First-principles data

## V3O4 (C2/c)
r2SCAN+U results
crystal density: 4.87 g cm⁻³
E_hull (compound itself excluded from the hull): 69 meV/atom